| crystal | symmetry | case | method | result |
|---|---|---|---|---|
| Ti3Mo3Ge2Si | P-62m | +2% uniaxial strain along [0001] | r2SCAN | softest optical mode frequency at q = 0 (negative if unstable) 118.7 1/cm |
| Ta$_3$Mo$_3$Pt$_2$ | R32, #155 | - | r2SCAN | softest optical mode frequency at q = 0 (negative if unstable) 87.40 1/cm |
| ScZr$_3$Ge$_2$ | P$\bar{4}$m2, #115 | - | MACE-MPA-0 (machine-learned potential) | softest optical mode frequency at q = 0 (negative if unstable) 91.09 1/cm |
| SiSn | P$\bar{6}$m2, #187 | -1% biaxial strain in the (0001) plane | PBEsol | softest optical mode frequency at q = 0 (negative if unstable) 42.06 1/cm; average κ$_L$ at room temperature 48.59 W/(m·K); phonon thermal conductivity perpendicular to the c-axis at room temperature 54.12 W/(m·K); lattice thermal conductivity in the c direction at room temperature 37.55 W/(m·K); isotopically pure lattice thermal conductivity κ$_{pure}$ at room temperature, averaged over x, y and z 55.54 W/(m·K) |
| NiPtAl2 | P4/mmm | - | r2SCAN | softest optical mode frequency at q = 0 (negative if unstable) 108.4 1/cm |
| Ga$_2$Al$_2$N$_3$P | Cmm2, #35 | - | LDA | softest optical mode frequency at q = 0 (negative if unstable) 152.3 1/cm |
| In$_3$AlNP$_3$ | Cm, #8 | - | r2SCAN | softest optical mode frequency at q = 0 (negative if unstable) 59.27 1/cm |
| MgGdPtGe$_2$ | I$\bar{4}$m2, #119 | - | PET-OMat-S (machine-learned potential) | softest optical mode frequency at q = 0 (negative if unstable) 61.49 1/cm |
| Ba$_2$Ag$_5$LaSe$_5$S | Cm, #8 | -1% biaxial strain in the (010) plane | PBEsol | softest optical mode frequency at q = 0 (negative if unstable) 34.59 1/cm; mean electronic dielectric constant ε$_∞$ 8.607; mean long-wavelength refractive index 2.934 |
| BaCa2Br6 | P-31m | - | r2SCAN | softest optical mode frequency at q = 0 (negative if unstable) 24.42 1/cm |
| bismuth tetroxide | C2/c, #15 | +3% uniaxial strain along [001], other dimensions held | PBEsol | softest optical mode frequency at q = 0 (negative if unstable) 47.29 1/cm; mean electronic dielectric constant ε$_∞$ 7.564; mean long-wavelength refractive index 2.750 |
| Ba$_2$LiO$_2$Br | R$\bar{3}$m, #166 | - | PBEsol | softest optical mode frequency at q = 0 (negative if unstable) 40.69 1/cm; mean electronic dielectric constant ε$_∞$ 3.482; mean long-wavelength refractive index 1.866; optical birefringence (extraordinary minus ordinary) -0.145 |